Simulation summary

The V_O^{0} defect (site 2 of 2) in SrNb5O8 (space group P4/m, tetragonal) (28-atom cell) was studied in HSE06, where its electronic DOS in a window of about ±0.4 eV centered on the Fermi energy equals 0.134 states/eV per atom. The Ni_Ga^{0} defect (4-fold site) in La2Ni4InGa3 (space group P-4m2, tetragonal) (30-atom cell) was studied in PBEsol, where its electronic DOS in a window of about ±0.4 eV centered on the Fermi energy equals 0.774 states/eV per atom. the La2I5 (110) surface (space group P21/m, monoclinic) (7.7 Å film) was studied in r2SCAN, where its electron affinity χ equals 3.91 eV. The Fe_In defect (site 2 of 3) in In3P2As (space group P-4m2, tetragonal) (1 in 24) was studied in r2SCAN, where its total spin magnetic moment of the cell equals 5 μB and its largest atomic spin magnetic moment equals 3.618 μB.